Zr2PbGeS6Se2 (Cm) / PET-OMat-S+D3(BJ) (machine-learned potential) (remark: doubtful: the cell and its end members may not have kept one structure) / energy of mixing from ZrGeS3Se and ZrPbS3Se in the Cmc21 structure 12.06 meV/atom